Simulation summary

Task: estimate the transition-state theory on rev-vdW-DF2//r2SCAN+rVV10 (no better than guessing on published processes) result for the initial uptake of Mo(CO)6 with no inhibitor on TiN(111), with a full layer of F in the places of the next N versus amorphous SiO2 with 4.1 OH per nm² (precursor at 10 Pa) (remark: this method missed its lab check on sticking probabilities; first steps on ideal surfaces, not a film's selectivity; one patch of a glass that a learned potential made; the slab has a lower form; this approach missed its lab check on selectivity; uptake on F-covered TiN may be too low).
Answer: log10 of the uptake rate on F-covered TiN over that on SiO2 (150 °C) -7.7, log10 of the uptake rate on F-covered TiN over that on SiO2 (250 °C) -5.9 and log10 of the uptake rate on F-covered TiN over that on SiO2 (350 °C) -4.7